V3Cr5 (space group P4/mmm), (110) surface, 4.0 Å film by HISS → calculated band-gap energy 0.0 eV
MgBe2P2 (space group P-3m1), (10-11) surface, 14.0 Å film by SCAN → calculated band-gap energy 1.3 eV
tetragonal As₄Sc₅Se (space group I4/m, #87) by GGA-PBEsol → calculated band-gap energy 0.0 eV
monoclinic C₄CrTa₂Zr (space group C2/m, #12) by GGA-PBEsol (remark: doubtful: it relaxed to a cell whose proportions differ from the given one's by over 8%) → calculated band-gap energy 0.0 eV
monoclinic Mo₄Ta₂TiW₂ (100) (space group C2/m, #12), 12.8 Å thick layer by HISS → calculated band-gap energy 0.0 eV
rhombohedral Cu₂Mg₄Ni (0001) (space group R3̄m, #166), 7.0 Å thick layer by HISS → calculated band-gap energy 0.0 eV
triclinic NaPSe₃ (100) (space group P1̄, #2), 17.6 Å thick layer by GGA-PBEsol → calculated band-gap energy 1.2 eV
monoclinic AsBiRh₂ (010) (space group P2₁/c, #14), 9.8 Å thick layer by r²SCAN+SOC → calculated band-gap energy 0.0 eV
Ba2Sr6Ca (space group C2/m), (110) surface, 10.8 Å film by WC → calculated band-gap energy 0.0 eV
Sc2RuZn4 (space group P4/nmm) by HSE → calculated band-gap energy 0.0 eV
tetragonal MgPd₂Pt₅ (space group I4/mmm, #139) by HSE12 → calculated band-gap energy 0.0 eV
tetragonal GeNi₆Te₂ (100) (space group I4mm, #107), 7.4 Å thick layer by HSEsol → calculated band-gap energy 0.0 eV
orthorhombic BGa₂N₃ (space group Imm2, #44) by HLE17 → calculated band-gap energy 3.2 eV
Mg₂Ru₂Sn, (100) film, around 10 Å in thickness, indices relative to the ordered structure's axes, outermost Mg exchanged for Cd by HSE → calculated band-gap energy 0.0 eV
rhombohedral C₂MoTi (space group R3̄m, #166) by BEEF-vdW → calculated band-gap energy 0.0 eV
La5Ir2Zn5 (space group C2/m), (100) surface, 5.7 Å film by r²SCAN+D3(BJ)-ATM → calculated band-gap energy 0.0 eV
hexagonal HfSn₆V₆ (101̄1) (space group P6/mmm, #191), 8.3 Å thick layer by HSE → calculated band-gap energy 0.0 eV
monoclinic PS₂SeZn (space group C2/m, #12) by GW (G0W0@r²SCAN) → calculated band-gap energy 3.1 eV
BaCuSe2, (001) film, about 9 Å thick (on the ordered crystal's own axes), with Te for the outermost Se by TM → calculated band-gap energy 0.0 eV
monoclinic Hf₃PtS₄Te₄ (space group P2/m, #10), sheet, 1L by MS-PBEl → calculated band-gap energy 0.0 eV
trigonal MgPbSe₃Sn (space group P3m1, #156) by GW (G0W0@r²SCAN) → calculated band-gap energy 0.4 eV
trigonal MoO₆RbTe (space group P312, #149) by GGA-PBEsol → calculated band-gap energy 0.0 eV
Ta2AlO6 (space group P42/mnm), (001) surface, 8.9 Å film by optB88-vdW → calculated band-gap energy 0.0 eV
CuO₄Ru, (010) film, ~9 Å slab cut parallel to {100} of the tetragonal parent structure, with N occupying the outermost O sites by HSE → calculated band-gap energy 0.0 eV